Simulation summary

formula & case & method & remark & gallium-71 quadrupolar coupling C_Q [MHz] & electric-field-gradient (EFG) asymmetry η \\
\hline
low-density amorphous InGaZnO4 (5.53 g/cm³) & Ga atom (neighbours O at 1.83, 1.87, 1.88 and 2.34 Å; H at 1.69 Å; nearest metal Ga at 2.93 Å; 1.69 Å from the defect) at an O vacancy holding one H (charge +1; as H on metal; the missing O was bonded to 1 In, 1 Ga and 2 Zn; nearest metals Ga at 1.9 Å, Zn at 2.0 Å, In at 2.3 Å, Zn at 2.6 Å and Ga at 3.5 Å) & LAK on r²SCAN geometries & such values missed their lab check; a learned potential made the glass & 20.3 & 0.53 \\